Within r²SCAN+rVV10, amorphous antimony-selenium (46 at.% Sb and 54 at.% Se) (remark: a learned potential made the glass) is found to have an electronic contribution to the dielectric constant of 12.6 and a static dielectric constant of 31.2.
Within r²SCAN+rVV10, amorphous Al64Si29Mg7 oxide (remark: a learned potential made the glass) is found to have an electronic contribution to the dielectric constant of 2.64 and a static dielectric constant of 7.75.
amorphous Hf56La44 oxynitride with 24% N was studied in r²SCAN+rVV10 (remark: a learned potential made the glass), where its electronic contribution to the dielectric constant equals 4.91 and its static dielectric constant equals 24.2.
Within r²SCAN+rVV10, amorphous Hf77Al15Zr8 oxynitride with 22% N (remark: a learned potential made the glass) is found to have an electronic contribution to the dielectric constant of 4.91 and a static dielectric constant of 21.7.
a-IZO (In:Zn = 73:27) was studied in r²SCAN+rVV10 (remark: a learned potential made the glass), where its electronic contribution to the dielectric constant equals 4.51 and its static dielectric constant equals 15.5.
Within r²SCAN+rVV10, amorphous Al39Si31Hf21Zr9 oxide (remark: a learned potential made the glass) is found to have an electronic contribution to the dielectric constant of 3.15 and a static dielectric constant of 9.61.
a-Si17.5Al11.7B7.3O63.5 was studied in r²SCAN+rVV10 (remark: a learned potential made the glass), where its electronic contribution to the dielectric constant equals 2.26 and its static dielectric constant equals 4.69.
Within r²SCAN+rVV10, a-Si24.3Al10.9O64.9 (remark: a learned potential made the glass; the cells have voids) is found to have an electronic contribution to the dielectric constant of 2.26 and a static dielectric constant of 4.77.
Within r²SCAN+rVV10, a-Zn19.2Sn15.1Ga6.5O59.2 (remark: a learned potential made the glass) is found to have an electronic contribution to the dielectric constant of 4.17 and a static dielectric constant of 15.6.
a-Si20.2Ge8.2Al5.8O65.7 was studied in r²SCAN+rVV10 (remark: a learned potential made the glass), where its electronic contribution to the dielectric constant equals 2.34 and its static dielectric constant equals 4.65.
amorphous Si84Na16 oxide was studied in r²SCAN+rVV10 (remark: a learned potential made the glass), where its electronic contribution to the dielectric constant equals 2.16 and its static dielectric constant equals 4.62.
amorphous La59Si30Zr11 oxide was studied in r²SCAN+rVV10 (remark: a learned potential made the glass), where its electronic contribution to the dielectric constant equals 3.69 and its static dielectric constant equals 18.7.